{"formula": "Sn2BiScSe2S3", "sg": "Cm, monoclinic", "case": "+3.6% equibiaxial strain in (001)", "xc": "OFR2", "directionally averaged hole effective mass (harmonic mean) [m_0]": 0.457}
{"formula": "LaLiCdAs2", "sg": "P3m1, trigonal", "case": "-1.5% equibiaxial strain in (0001)", "xc": "SCAN", "directionally averaged hole effective mass (harmonic mean) [m_0]": 0.252}
{"formula": "GaAl2P3", "sg": "Cc, monoclinic", "case": "uniaxially strained by -1% along [100]", "xc": "DFT-PBEsol", "directionally averaged hole effective mass (harmonic mean) [m_0]": 0.324, "E(ε) − E(0) [meV/atom]": 0.841, "uniaxial normal stress (compression negative) [GPa]": -1.271}
{"formula": "C26H26S2", "sg": "P-1, triclinic", "case": "at a pressure of 2 GPa", "xc": "mTASK", "remark": "doubtful", "directionally averaged hole effective mass (harmonic mean) [m_0]": 1.499}
{"formula": "C18H10Cl2", "sg": "P-1", "case": "at 1 GPa", "xc": "rVV10", "remark": "doubtful: the cell isn't fully relaxed", "directionally averaged hole effective mass (harmonic mean) [m_0]": 2.702}
{"formula": "ordered W0.5Mo0.5O3", "sg": "P3m1, trigonal", "xc": "DFT-PBEsol", "directionally averaged hole effective mass (harmonic mean) [m_0]": 1.921}
{"formula": "sodium aluminum hexafluoride", "sg": "I4/mmm, tetragonal", "case": "at a pressure of 10 GPa", "xc": "hybrid DFT (HSE06)", "remark": "doubtful", "directionally averaged hole effective mass (harmonic mean) [m_0]": 4.492}
{"formula": "CsHI2", "sg": "I4/mcm, tetragonal", "case": "uniaxially strained by -1% along [100]", "xc": "DFT (LDA)", "directionally averaged hole effective mass (harmonic mean) [m_0]": 0.805, "E(ε) − E(0) [meV/atom]": 0.156, "uniaxial normal stress (compression negative) [GPa]": -0.123}
{"formula": "Rb2Cu2TiS4", "sg": "P42/mcm, tetragonal", "xc": "DFT-PBEsol", "remark": "doubtful", "directionally averaged hole effective mass (harmonic mean) [m_0]": 1.155}
{"formula": "selenium monosulfide", "sg": "P1, triclinic", "case": "+3% equibiaxial strain in (001)", "xc": "HSE06+D3", "remark": "doubtful", "directionally averaged hole effective mass (harmonic mean) [m_0]": 0.901}
{"formula": "potassium lutetium sulfide", "sg": "P63/mmc, hexagonal", "xc": "DFT (r2SCAN)", "directionally averaged hole effective mass (harmonic mean) [m_0]": 0.628, "polycrystalline shear modulus in the Voigt-Reuss-Hill approximation [GPa]": 32.85, "E_Hill [GPa]": 81.05, "elastic stiffness constant C11 [GPa]": 103.4, "elastic stiffness constant C12 [GPa]": 30.91}
{"formula": "Na2CaGe", "sg": "Fm-3m, cubic", "xc": "hybrid DFT (HSE06)", "remark": "doubtful: the gap is so narrow that the bands may be inverted", "directionally averaged hole effective mass (harmonic mean) [m_0]": 0.050}
{"formula": "SiC2N4", "sg": "Pn-3m, cubic", "case": "+1% equibiaxial strain in (001)", "xc": "DFT-PBEsol", "remark": "doubtful", "directionally averaged hole effective mass (harmonic mean) [m_0]": 0.866}
{"formula": "KH2PO3S", "sg": "Cm, monoclinic", "xc": "DFT (LDA)", "directionally averaged hole effective mass (harmonic mean) [m_0]": 6.756}
{"formula": "C14H8S6", "sg": "P21/c, monoclinic", "case": "at a pressure of 2 GPa", "xc": "PBEsol+D3(BJ)", "directionally averaged hole effective mass (harmonic mean) [m_0]": 1.937}
{"formula": "Ga2Se2Te", "sg": "I41md, tetragonal", "case": "+1% equibiaxial strain in (100)", "xc": "MS-PBEl", "directionally averaged hole effective mass (harmonic mean) [m_0]": 0.558, "E(ε) − E(0) [meV/atom]": 1.144, "avg. in-plane stress (+ = tension) [GPa]": 0.539}
{"formula": "Ge5Se2I6", "sg": "C2/m, monoclinic", "xc": "r²SCAN+rVV10", "directionally averaged hole effective mass (harmonic mean) [m_0]": 0.664}
{"formula": "Pb2CdSnTe4", "sg": "R-3m, rhombohedral", "xc": "BEEF-vdW", "directionally averaged hole effective mass (harmonic mean) [m_0]": 0.315}
{"formula": "vacancy-ordered double perovskite cesium hexachloroplatinate(IV)", "sg": "Fm-3m, cubic", "case": "uniaxially strained by -0.8% along [110]", "xc": "GLLB-SC", "remark": "doubtful", "directionally averaged hole effective mass (harmonic mean) [m_0]": 4.429}
{"formula": "CsAu2Br3", "sg": "Cmcm, orthorhombic", "xc": "DFT-PBEsol", "directionally averaged hole effective mass (harmonic mean) [m_0]": 0.903}
{"formula": "C8H9NSe", "sg": "P-1", "case": "+1.5% biaxial strain in the (001) plane, other dimensions held", "xc": "HSEsol", "remark": "doubtful", "directionally averaged hole effective mass (harmonic mean) [m_0]": 1.602}
{"formula": "PbMn2F6", "sg": "P-31m, trigonal", "case": "same cell size and shape as PbCo2F6", "xc": "MS-PBEl", "remark": "doubtful", "directionally averaged hole effective mass (harmonic mean) [m_0]": 2.984}
{"formula": "Pb3Zn4S7", "sg": "Cm, monoclinic", "xc": "SG4", "directionally averaged hole effective mass (harmonic mean) [m_0]": 1.102}
{"formula": "Ba2ZnF6", "sg": "I4/mmm, tetragonal", "case": "-3% equibiaxial strain in (110)", "xc": "DFT-PBEsol", "remark": "doubtful", "directionally averaged hole effective mass (harmonic mean) [m_0]": 3.660}